DFT results

compound & space group & method & mean separation ⟨d⟩ between germanium and its 4 closest neighbors [angstrom] & mean separation ⟨d⟩ between silicon and its 4 closest neighbors [angstrom] \\
\hline
Pb$_3$Si$_4$Ge & Pm & r2SCAN & 2.524 & 2.525 \\